Computed values

Formula  Method  Remark  Defect formation energy at the boundary minus that of the same defect in bulk TaN [eV]
diffusion of the pair of substitutional Al and a vacancy on Ta sites along the (10-11) twin boundary in WC-type TaN  DFT-PBEsol  not checked against measurements; not relaxed in its magnetic state  -1.74